{"compound": "(001)-oriented C3H6KO7P surface", "space_group": "P2_12_12_1, orthorhombic", "system": "H-terminated, with a half-occupied layer of H, O (out of CO), H, C (out of CO), a half-occupied layer of H and CP beneath, from the bulk band edges", "method": "HSE", "ionization potential [eV]": 6.92}
{"compound": "ZnCd2MgSe4", "space_group": "I-4, tetragonal", "system": "cadmium-site vacancy (VCd), direct coordinates 0 0.5 0.25, Wyckoff symbol 2c", "method": "HSE", "remark": "further charges may be stable", "transition level above valence band (+2/0) [eV]": 0.61, "transition level below conduction band (+2/0) [eV]": 1.62, "transition level above valence band (0/-2) [eV]": 0.96, "transition level below conduction band (0/-2) [eV]": 1.27}